PBE0-D3(BJ) predicts that the gas-phase reaction Si(nPr)(OMe)3 → Si(nPr)(OMe)2 + OMe has a r(Si-O), leaving ligand, reactant geometry of 1.642 angstrom, a total WMBO to the leaving ligand of 0.75, a k_rel (relaxed force constant) of the bond undergoing dissociation of 454 N/m, a net charge on the dissociating ligand in the undissociated reactant from Bader analysis of -0.83 e and a vertical electronic dissociation energy (unrelaxed fragments) of 502 kJ mol⁻¹.